{"formula": "4H-carborundum", "case": "Zr substitutional on C (Zr_C), 4H polytype, C k site, charge state +2, Zr relaxed off-site, free-carrier scattering neglected, defect concentration 1×10²⁰ cm⁻³, T = 300 K, RTA", "xc": "PBEsol (partly with r2SCAN force constants) + T-matrix and Boltzmann transport", "remark": "the same calculation in r2SCAN missed its lab check on dopants that give free carriers; the defect's scattering is probably a little low; from a small supercell, whose images affect the defect strongly", "phonon frequency (below which 50% of the heat is carried) [THz]": 2.0, "phonon mean free path (below which 50% of the heat is carried) [nm]": 2200}